Computed values

In-Ga-Zn oxide (amorphous, 1:1:2 metal atomic ratio), O atom (bonded to 1 Ga and 3 Zn; 3.53 Å from the defect) at interstitial H (charge +1; as a hydroxyl; nearest metals Ga at 2.5 Å, In at 2.6 Å, In at 2.7 Å, Ga at 2.9 Å and Zn at 3.0 Å) by LAK on r²SCAN geometries (remark: such values missed their lab check; a learned potential made the glass; the sign means little, as η is near 1) -> ¹⁷O C_Q 3.39 MHz
AlN, Y-Zn pair (YAl–ZnAl), charge 0, spin 1/2, about Cs symmetry, nucleus: Al with 4 N at 1.85 to 1.91 Å, 3.38 Å from the atom with the most spin, mean of 2 alike by DD-PBE0 on HSE06 geometries (remark: the isotropic part lacks core polarization) -> isotropic hyperfine parameter a for ²⁷Al -3.08 MHz, b(²⁷Al) = (A_∥ − A_iso)/2 0.38 MHz
Si, Sb-Te pair (SbSi–TeSi), net magnetization 0 μB (q = +3), 1 μB (q = +2) by DD-r²SCAN (remark: the pair isn't bound at some charges) -> generalized coordinate change ΔQ, charge states +3/+2 2.95 amu^½ Å, ΔR_max between charge states +3 and +2 0.25 Å
GaAs, Co-for-Ga substitution (CoGa), charge -1, spin 3/2, about Td symmetry, nucleus: Ga with 4 As at 2.45 to 2.46 Å, 8.01 Å from the atom with the most spin, mean of 12 alike by r²SCAN on HSE06 geometries (remark: the isotropic part lacks core polarization; in a test radical the isotropic part was over 25% off the all-electron value) -> A_iso(⁶⁹Ga) 3.80 MHz, anisotropic part (A∥ − a_iso)/2 of the ⁶⁹Ga hyperfine interaction 0.25 MHz
zinc-blende SiGe [F-43m], Pd on Si's site, an ordered alloy, charge -1, spin 1/2, about C1 symmetry by HSE06 (remark: not the lowest state that a search found; the ground state is unsure; sensitive to the k-mesh) -> integrated spin density summed over all Ge sites 0.50 electrons, integrated spin density summed over all Pd sites 0.23 electrons, integrated spin density summed over all Si sites 0.27 electrons
β-Si3N4(0001) functionalized with NH2 at 6.0/nm² and NH at 6.0/nm², band of the antisymmetric Si-N stretch of NH bonded to two Si (one mode per cell) at the reacting site after the step N-H* + Si(nPr)(OMe)3 → N-Si(nPr)(OMe)2* + MeOH, in-plane cell area of 1.5 nm² by PBEsol (remark: the product may have lower forms) -> average length of the stretching bonds 1.722 Å
FeSi-type RuSi, interstitial Ar atom (Ar_i) by HSE06 (remark: a lower state may be missing; the carriers may be the host's own; a further charge may be stable; this method missed its lab check) -> minimum stable charge state 0.00 e
rutile SnO2 [P42/mnm, #136], Ga-Ta pair (GaSn–TaSn), charge +1, spin 1/2, about Cs symmetry, nucleus: Ta with 6 O at 1.90 to 2.06 Å, part of the defect, 4.83 Å from the atom with the most spin by PBEsol on HSE06 geometries (remark: transition-metal guests' couplings missed their lab check; the isotropic part lacks core polarization) -> axial component b of the ¹⁸¹Ta hyperfine tensor (A∥ = A_iso + 2b) 0.05 MHz
a single P adatom on monolayer 1T-ZrS2 by PBEsol (remark: the same calculation in r2SCAN+rVV10 missed its lab check on barriers) -> hopping barrier along the easiest diffusion direction 0.399 eV
IrSi [Pnma, #62], Ar hopping between interstitial positions, Ar kicks out Si and takes its lattice site en route by PBEsol on rescaled r²SCAN geometries (remark: not checked against measurements; the small cell strains the interstitial, raising its energy; the small cell strains the saddle, raising its energy; a lower path may have been missed) -> E_m (3D diffusion, without ZPE) 3.02 eV, 3D diffusion barrier with r2SCAN zero-point correction 3.01 eV
the reaction Si3H8* → SiH3SiH2SiH2* + H* on Si-terminated MnP-type RhSi(011) (axes b < a < c) precovered with 8.8 Cl per nm², 1.58 nm² cell by harmonic transition-state theory on rev-vdW-DF2 (remark: this method missed its lab check on clean surfaces' barriers; the barrier may be too low, as DFT didn't follow the whole path) -> log10 of the forward rate constant in s⁻¹ at 200 °C 12.8, log10 of the forward rate constant in s⁻¹ at 300 °C 12.9, log10 of the forward rate constant in s⁻¹ at 400 °C 12.9, base-10 logarithm of the per-site reverse rate constant in s⁻¹ at 300 °C and unit coverages 0.0, log10(reaction probability per collision from the gas) at 300 °C, site blocking by the layer ignored -0.4
HfZrO4 [Pc, #7], C-Mg pair (CO–MgHf), polar orthorhombic phase, Hf and Zr in alternate (001) planes, charge -1, spin 1/2, on the O site with 2 Hf and 1 Zr at a mean 2.11 Å, about C1 symmetry, nucleus: Mg with 6 O at 1.96 to 2.44 Å and 1 C at 2.33 Å, part of the defect, 2.33 Å from the atom with the most spin by DD-PBE0 on HSE06 geometries (remark: the isotropic part lacks core polarization) -> isotropic hyperfine constant a(²⁵Mg) 2.40 MHz, axial component b of the ²⁵Mg hyperfine tensor (A_∥ = A_iso + 2b) -0.46 MHz
regular near-interface Si–Si bond in SiO2/Si(001) model 3, 1.6 Å into the Si from interface 1, total charge 0, reaction: Si-Si + NH3 → Si-NH2 + H-Si by HSE06 (remark: one path at one site in one model; not checked against measurements) -> E_a,fwd 2.80 eV, activation energy of the reverse reaction 1.68 eV, ΔE = E_final − E_initial 1.12 eV
reactant-side complex (gas-phase protolysis, Al(C2H5)2(NH2) + NH3 → Al(C2H5)(NH2)2 + C2H6), 2S+1 = 1 by r²SCAN-D4//ωB97X-D3(BJ) (remark: not checked against measurements) -> enthalpy relative to the separated reactants at 298 K -85.4 kJ/mol
wurtzite GaN [P63mc], O on N's site next to interstitial H, net spin 1 μB at charge +1 and 0 μB at charge 0, in a metastable form at charge +1 by HSE06 (remark: one charge is never the lowest (negative U); the pair isn't bound at some charges) -> generalized coordinate change ΔQ, charge states +1/0 2.17 amu^½ Å, ΔR_max between charge states +1 and 0 0.36 Å
uncovered (111) face of iridium, Ga atom (in C2H5Ga; bonded to C, and to 3 Ir of the surface) of reacted GaEt3 (split into C2H5Ga (on Ir) and 2 × C2H5 (on Ir)), adsorbed at a surface density of 0.98 × 10¹⁴ per cm² by r²SCAN+rVV10 (remark: other products may be lower) -> gallium–carbon bond length 1.96 Å, smallest r(Ga–Ir) to a substrate atom 2.48 Å, d_max(Ga–Ir) to the surface 2.54 Å, height above the topmost non-hydrogen atom of the adsorbate-free surface 2.0 Å
α-Al2O3 [R-3c], Zn on Al's site next to a vacancy of O, charge +2, spin 1/2, about C1 symmetry, nucleus: Zn with 5 O at 1.90 to 2.01 Å, part of the defect, 2.0 Å from the atom with the most spin by HSE06 (remark: the isotropic part lacks core polarization) -> isotropic hyperfine coupling constant of ⁶⁷Zn -108 MHz, ⁶⁷Zn anisotropic hyperfine constant b (A∥ = a + 2b) -19.3 MHz
NbB2 [P6/mmm, #191], vacancy-assisted vanadium migration, substitutional on the Nb site, paired with V_Nb by RPBE on r²SCAN geometries -> magnetic moment of V in the lowest-energy state 0.41 μ_B
transfer of one hydrogen atom from SiHCl3* to the surface, leaving SiCl3*, on Co/Si-terminated CoSi(100) with Si preadsorbed at an areal density of 13.7 nm⁻², in-plane cell area 1.17 nm² by r²SCAN+rVV10//rev-vdW-DF2 (remark: the same calculation in rev-vdW-DF2 missed its lab check on clean surfaces' barriers; the slab's lower magnetic state isn't used; it binds differently on the clean surface; the clean surface's value is doubtful) -> ΔΔE_TS (covered − clean, each vs. gas phase) 1.65 eV
RhAl [Pm-3m, #221], Y solute, Δμ_i ≤ 0 and vacancy E_f ≥ 0 as the only bounds on the rich limits, no limits from other compounds by optB86b-vdW on r²SCAN geometries (remark: the same calculation in r2SCAN missed its lab check; this route is in doubt) -> equilibrium activation energy Q for diffusion via Al vacancies in the Rh-rich limit, measured from its lowest-energy site 1.74 eV, activation energy for Al-vacancy-mediated diffusion at equilibrium under Al-rich conditions, referenced to the most stable site 3.47 eV
Si-N cleavage reaction in the SiN_x wet etch by aqueous H3PO4 (model cluster Si(OH)3-NHSiH3), extra explicit waters: 6, etchant: 1 M, mechanism: associative by ωB97M-V/C-PCM//B3LYP-D4 (remark: this method missed its lab check; the change with temperature is unreliable; ωB97M-V's Si-N barriers are far below those from measured etch rates) -> log10 of the pseudo-first-order Eyring rate constant per bond in s⁻¹ at 80 °C and 1 mol/L etchant 5.0, log10 of the pseudo-first-order Eyring rate constant per bond in s⁻¹ at 160 °C and 1 mol/L etchant 4.4
otherwise adsorbate-free Ge(001)-(2×1), reaction SbH* → Sb* + H* (decomposition of an adsorbed fragment; the group's H moves to a surface Ge atom that is two bonds from its site) bridging the two atoms of one dimer (Ge and Ge), A = 2.56 nm² per surface cell by transition-state theory on HSE06-D3(BJ)//r²SCAN+rVV10 (remark: r2SCAN+rVV10 missed its lab check on barriers) -> log10 of the rate constant in s⁻¹ at 300 °C 5.3, log10 of the rate constant in s⁻¹ at 400 °C 6.4, log10 of the rate constant in s⁻¹ at 500 °C 7.2
a shorted capacitor of polar (Pca21) Hf0.5Zr0.5O2 (001) between O-ended RuO2(100) electrodes, 8 cation planes thick, ordered alloy, rutile RuO2 strained to fit the film, abrupt single-domain model, polarization counted from cubic fluorite, with 1 O removed for each outermost cation at its top interface, polarized toward the top interface by r²SCAN+rVV10 (remark: not checked against measurements; an electrode reconstructed) -> internal electric field along the film normal (positive along the polarization) -6.7 MV/cm
clean β-Ga2O3(010) surface, N atom (in C6H18HfN3; bonded to 2 C and Hf, and to Ga of the surface; one of 2 alike) of the adsorbed product of the step Hf(NMe2)4 → Hf(NMe2)3* + NMe2*, adsorbed at a surface density of 0.73 × 10¹⁴ per cm² by r²SCAN on r²SCAN+rVV10 geometries (remark: the surface is metastable, as it has a lower form; the product may have lower forms) -> ground-state partial charge on N from Bader analysis -1.26 e, Bader charge on N in the core-hole state, including the charge of the hole -1.21 e, extra electrons in the adsorbate's Bader volumes with the core hole relative to the ground state (overestimate of charge transfer) 0.29, range (max − min) of N 1s shifts over like atoms in the initial-state approximation 0.12 eV